First-principles data

## InGaS3 (#161)
LDA results
remark: doubtful: the gap is so narrow that the bands may be inverted
direction-averaged hole mass mh (harmonic mean): 0.590 m₀

## Al4P3As (#160), Sb dopant on an As site, substituted fraction x = 1/4
LDA results
remark: doubtful: it includes the strain energy of another functional's geometry
substitutional energy: 1.15 eV

## IrO2 (#136)
LDA results
DOS within ~0.2 eV of EF: 0.454 states/eV per atom

## CaCdS2O8 (#38)
GGA-PBEsol results
lowest zone-center optical phonon frequency (negative if imaginary): 48.85 1/cm

## RhNi4 (#71)
LDA results
net magnetization: 0.58 μB per atom

## NdBi2O4Br (P4/mmm)
r²SCAN results
DOS within ~0.4 eV of EF: 0.282 states/eV per atom
DOS spin polarization near EF: 99.07 %
largest on-site spin moment: 2.674 μ_B

## InAg3O2 (#166), Ni dopant on an In site, substituted fraction x = 1/4
r²SCAN results
DOS within ~0.4 eV of EF: 0.181 states/eV per atom
DOS spin polarization near EF: -62.75 %
total spin moment per cell: 0.893 μ_B
largest on-site spin moment: 0.787 μ_B

## Ta3CrTe3Se5, freestanding sheet
LDA results
net magnetization: 0.10 μB per atom

## Pt3Ni4 (#12), (100) surface, film thickness 16.0 Å
r²SCAN results
remark: doubtful: it includes the strain energy of another functional's geometry
E_surf: 2.13 J m⁻²

## GaBP2 (#156), (11-20) surface, film thickness 7.0 Å
GGA-PBEsol results
ionization energy: 5.18 eV

## CdI2-type MgBr2 (#164), freestanding sheet, number of layers: 4
GGA-PBE results
computed band gap: 4.56 eV
experiment: bulk MgBr2 (P-3m1): band gap = 8.2 eV

## B2 YRh (#221), (110) surface, film thickness 4.8 Å
rev-vdW-DF2 results
DOS within ~0.2 eV of EF: 0.557 states/eV per atom